Simulation summary

According to r²SCAN with a full core hole, the O atom (of those within 4 Å) whose 1s level changes most at an O vacancy (charge +2) in In$_2$O$_3$ in the amorphous phase (remark: such values missed their lab check; a learned potential made the glass; some sites aren't minima in HSE06; some sites include a lasting rearrangement of the glass) has a center of gravity of the O K-edge absorption from 528 to 548 eV (mean of 29 sites, 1 eV broadening, energy scale calibrated to the measured ZnO peak) of 538.16 eV, a normalized first moment of the O K-edge XAS over 528–548 eV (1 eV broadening, energy axis aligned to the experimental ZnO peak, lowest of 29 sites) of 537.78 eV, an O K-edge absorption centroid (528–548 eV, 1 eV broadening, calibrated to the measured ZnO peak, maximum over 29 sites) of 538.72 eV, an O K-edge centroid scatter (1σ, 29 sites) of 0.23 eV, a normalized first moment of the O K-edge absorption spectrum over 528–548 eV (1 eV broadening, calibrated to the measured ZnO peak, 17-site average for O bound to 3 In) of 538.23 eV and a normalized first moment of the O K-edge absorption spectrum over 528–548 eV (1 eV broadening, calibrated to the measured ZnO peak, 11-site average for O bound to 4 In) of 538.07 eV.